* tetragonal germanium disulphide (P4_2/nmc, no. 137), Mn replacing Ge (Mn_Ge), 1 in 8: r2SCAN+D3(BJ) cell length a 3.465 Å, unit-cell edge length c 10.99 Å, ⟨d_NN⟩ (dopant site, 4-fold coordination) 2.242 Å, ΔV/V (per-atom volumes) -0.359 %
* Pb3S2Te (C2/c): MACE-MPA-0 (machine-learned potential) atomic volume 30.1 Å^3/atom
* trigonal AuBa6Pt2 (10-10) surface (P-31m, no. 162), 13.7 Å film: DFT-PBEsol surface energy per unit area 0.57 J m⁻²
* tetragonal GaZnZr4 (P4/mcc, no. 124), neutral vacant Zr site (Va_Zr), 24-atom cell: DFT-r2SCAN density of electronic states g(E) within roughly 0.4 eV on either side of the Fermi level 1.024 states/eV per atom
* tetragonal AgCu3Ni8Sn4 (P4/mmm, no. 123): DFT-r2SCAN density of electronic states g(E) within roughly 0.4 eV on either side of the Fermi level 0.538 states/eV per atom
* orthorhombic AlAu2Ga3Ti2 (Fmmm, no. 69): DFT-r2SCAN average distance between Ga and its 12 nearest neighbours 2.820 Å
* tetragonal Mg2Pt9Y (P4/mmm, no. 123), Sn replacing Mg (Sn_Mg), 1 in 4: BLYP density of electronic states g(E) within roughly 0.4 eV on either side of the Fermi level 0.704 states/eV per atom
* monoclinic HfS2Se2V (Cm, no. 8), 2D form, 1 layer: PET-OMat-S (machine-learned potential) (remark: doubtful: it includes the strain energy of another functional's geometry) formation energy -1.06 eV atom⁻¹